W2CuEuO8 [P-1, #2] by r2SCAN+U → Eu magnetic moment 6.21 Bohr magnetons, Cu magnetic moment -0.26 Bohr magnetons
WVTi [Imma, #74] by r²SCAN → principal component of the electric field gradient at the titanium site -0.26 ×10²¹ V/m², η_Q(Ti) 0.19, magnitude of the Ti quadrupole coupling constant 1.54 MHz, highest ν_NQR(Ti) 0.329 MHz, principal component of the electric field gradient at the vanadium site -1.42 ×10²¹ V/m², η_Q(V) 0.89
Co2Tl3KCl8 [P-3m1, #164] by HSE → calculated bandgap energy 4.48 eV
TlKSe [P21/m, #11] by r2SCAN + SOC → valence-band spin splitting 0.00 meV, VB spin-splitting coefficient α 0.00 eV Å, magnitude of the conduction-band spin splitting 0.00 meV, coefficient α of the linear-in-k spin splitting in the conduction band 0.00 eV Å
ordered Ba0.5Sr0.5Al [Amm2, #38] by r²SCAN → partial DOS of Ba 5d states at E_F per eV and Ba atom 0.87, partial DOS of Sr 4d states at E_F per eV and Sr atom 0.64, partial DOS of Al 3p states at E_F per eV and Al atom 0.98
ScMg15 [P-6m2] by r²SCAN (remark: metallic, and in good metals electrons carry most of the heat) → Pugh's ratio B/G 1.79, speed of sound (longitudinal) 6.19 km/s, sound velocity v_T (shear mode) 3.51 km/s, average elastic wave velocity v_m 3.90 km/s, Θ_D 410 K, lower limit of lattice thermal conductivity 0.92 W/mK
Rh2CrK3Se6 [C2/m, #12] by r²SCAN → ⟨V_Bader⟩(K) 20.8 Å3, ⟨V_Bader⟩(Cr) 11.2 Å3, ⟨V_Bader⟩(Rh) 16.2 Å3, ⟨V_Bader⟩(Se) 28.5 Å3
Ni7Si2Sb [I4/mmm, #139] by r²SCAN → electronic density of states N(E_F) with SO coupling 0.48 per eV per atom